With r2SCAN ΔSCF on r2SCAN+rVV10 geometries, we obtain for an N atom (in C2H8AlN2; bonded to H, N and Al; accepting 2 H bonds from N, donating an H bond to N) of the adsorbed product of the step N-AlEt2* + N2H4 → N-AlEt(NHNH2)* + C2H6 (earlier: AlEt3 monomer binds at N-H and loses Et as C2H6) on AlN(101̄0) with one NH₂ on each surface Al atom and one H on each surface N atom (θ = 1.08 nm⁻²) (remark: not checked against measurements; the product may have lower forms) a N 1s XPS chemical shift referenced to the N atom bonded to N and 2 H in the free N₂H₄ molecule of -3.72 eV, an initial-state N 1s CLS vs. N with 2 H and one N as nearest neighbors in N₂H₄ vapor of -1.36 eV and a ΔBE_final-state(N 1s) vs. N bonded to 2 H and N in N₂H₄(g) of -2.36 eV.
With PBEsol ΔSCF on r2SCAN+rVV10 geometries, we obtain for an N atom (bonded to 2 H and N, and to Hf of the surface; one of 2 alike) of intact adsorbed N2H4 on amorphous HfO2 with 6.7 F per nm² (coverage 0.84 per nm²) (remark: not checked against measurements; one small patch, and a learned potential made the glass; the surface is metastable, as it has a lower form; a bond of the surface opens) a N 1s XPS chemical shift referenced to the N atom bonded to N and 2 H in the free N₂H₄ molecule of 1.41 eV.